- Zn2SnSiO6 in R3, on the lattice of Zn2SnGeO6: vdW-DF (remark: doubtful) direction-averaged hole mass m_h (harmonic mean) 4.591 m0
- α-SnSe in Pnma, +3.6% shear strain between [100] and [010]: DD-RSH-CAM strong-absorption onset (α = 10 μm⁻¹) 1.611 eV, R(589 nm) 47.40 %, refractive index at 589 nm 4.878, optical constant k at λ = 589 nm 1.596, refractive index at 193 nm 1.025, optical constant k at λ = 193 nm 2.337; vs expt.: unstrained SnSe (orthorhombic distorted rock salt, Pnma): refractive index = 3.9 (300 K)
- Au₅Pt in P6̄2m: PET-OMat-S (machine-learned potential) Hill-averaged shear modulus G_H 19.58 GPa, aggregate Young's modulus Y (VRH) 56.31 GPa, stiffness matrix element C11 179.6 GPa, stiffness matrix element C12 152.1 GPa, stiffness matrix element C13 126.4 GPa, stiffness matrix element C33 197.2 GPa
- C₂F₆Zn in P2₁/c, at 2 GPa: M06-SX computed lowest direct bandgap 6.579 eV